Calculated properties

At the BEEF-vdW level, a neutral N-on-As antisite (site 1 of 2) in In4NAs2Sb (R3m) (32-atom cell) shows a density of states within about 0.4 eV of the Fermi energy of 0.159 states/eV per atom.
According to HSE03, the Pt₃Ni(112̄0) surface (R3̄m, no. 166) (6.8 Å thick) has a spin polarization near EF of 13.48 % and a maximum spin magnetic moment on a single atom of 1.448 μ_B.